Calculated properties

Q: What does DFT (PBEsol) give for the Al1 Ga1 O3(10-11) surface in R-3, No. 148 (8.1 Å thick)?
A: The electron affinity is 4.51 eV.

Task: estimate the DFT (PBEsol) result for the Nb1 W4(0 1 0) surface in Fmmm, No. 69 (9.0 Å thick).
Answer: surface energy 3.36 J/m²

Q: What does PBE+D3(BJ) give for the point defect Cl<sub>S</sub> (next to 2 Pt and 1 Sn) in Pt1 S2 Se4 Sn2 in Cm, No. 8 (substitution level 1/6)?
A: The substitution energy is 0.18 eV.

Task: estimate the optB88-vdW result for HfO2 in P42/nmc.
Answer: electron effective mass 0.90 electron masses

Q: What does WC give for the (110) surface of CsKSe in F-43m (14.2 Å film) (remark: doubtful: it includes the strain energy of another functional's geometry)?
A: The surface energy is 0.19 J/m².

Task: estimate the MACE-MPA-0+D3(BJ) (machine-learned potential) result for Hf1 O6 Sr2 Ti1 in P4/mbm, No. 127.
Answer: highest zone-centre vibration of the computed cell 831.4 cm⁻¹

Task: estimate the DFT (PBE) result for the Ag2 Cl5 Na3(1 0 0) surface in C2/m, No. 12 (22.9 Å thick).
Answer: ionization energy 6.66 eV

Task: estimate the DFT (LDA) result for the neutral point defect V<sub>Ga</sub> (site 2 of 2) in ordered In<sub>0.25</sub>Ga<sub>0.75</sub>As in P-4m2, No. 115 (32 atoms/cell).
Answer: calculated gap between filled and empty levels 0.000 eV

Task: estimate the DFT (PBEsol) result for C3 Hf1 N5 Zr7 in Cm, No. 8.
Answer: density of states within about 0.4 eV of the Fermi level 0.264 states/eV per atom and energy of mixing from HfZr7N8 and HfZr7C8 in the C2/m structure -39.56 meV/atom

Task: estimate the DFT (PBE) result for C6 Hf1 Si3 Ti2 in Cm, No. 8.
Answer: calculated smallest direct gap 1.232 eV

Q: What does DFT (PBEsol) give for ordered PbSe<sub>0.75</sub>S<sub>0.25</sub> in Pm-3m, No. 221?
A: The elastic Debye temperature is 209.0 K.

Task: estimate the PW91 result for the Pb1 S1 Sn1 Te1(11-20) surface in R3m, No. 160 (6.5 Å thick).
Answer: calculated smallest direct gap 0.522 eV

In experiments on GaSb (F-43m), the formation enthalpy is -41.7 kJ/mol (ZnS type, 298 K).
Q: What does PW91 give for zinc-blende GaSb (remark: doubtful: it includes the strain energy of another functional's geometry)?
A: The formation energy is -0.16 eV per atom.

Task: estimate the DFT (PBE) result for the neutral point defect V<sub>Ti</sub> in N3 Ti1 Zr2 in I4/mmm, No. 139 (30 atoms per supercell, pure elements as reference).
Answer: formation energy 1.98 eV

Task: estimate the DFT (PBEsol) result for ordered Ge<sub>0.5</sub>Si<sub>0.5</sub>O<sub>2</sub> in C2, No. 5.
Answer: volume 15.7 Å³ per atom

Q: What does DFT (PBE) give for the C1 N1 Ta1 Zr1(1 1 0) surface in P4/mmm, No. 123 (9.0 Å thick)?
A: The density of states within about 0.2 eV of the Fermi level is 0.414 states/eV per atom.

Q: What does DFT (r2SCAN) give for the tetragonal CuZr<sub>2</sub>(0 0 1) surface (11.0 Å thick)?
A: The work function is 3.85 eV.

Task: estimate the HSE06@PBE result for the neutral point defect Cd<sub>i</sub> in Cd1 Ge2 O6 Zn1 in R3, No. 146 (40 atoms/cell).
Answer: calculated widest gap near the Fermi level 2.458 eV and calculated gap between filled and empty levels 1.177 eV

Q: What does PBE+D3(BJ) give for a two-dimensional structure of ordered GaSe<sub>0.5</sub>S<sub>0.5</sub> in P6<sub>3</sub>mc, No. 186 (layer number N = 1)?
A: The cleavage energy is 0.29 J/m².

Q: What does DFT (LDA) give for the B1 Ti1(0 0 1) surface in Pnma, No. 62 (9.0 Å thick)?
A: The density of states within about 0.2 eV of the Fermi level is 0.740 states/eV per atom.

Q: What does PET-OMat-S (machine-learned potential) give for Ga1 Pt1 Sr1 Zn1 in R3m, No. 160?
A: The shear modulus (Hill average) is 21.41 GPa, the Young's modulus (Hill average) is 57.47 GPa, the elastic constant C11 is 119.0 GPa, the elastic constant C12 is 73.24 GPa, the elastic constant C13 is 29.33 GPa and the elastic constant C33 is 76.69 GPa.

Q: What does MACE-MPA-0+D3(BJ) (machine-learned potential) give for Cd6 Mg2 S3 Se4 Te1 in Cm, No. 8?
A: The transverse speed of sound in a polycrystal is 1.660 km/s and the elastic Debye temperature is 184.6 K.

Task: estimate the vdW-DF2 result for a two-dimensional structure of Al1 Ga2 In1 S6 in Cm, No. 8 (layer number N = 1) (remark: doubtful).
Answer: electron affinity 5.29 eV

Task: estimate the DFT (PBE) result for the point defect C<sub>N</sub> (site 8 of 8) in Ge1 N4 Si1 Sn1 in Pm, No. 6 (12.5% C-doped).
Answer: net spin moment of the cell 1 μB and largest spin moment on one atom 0.371 μB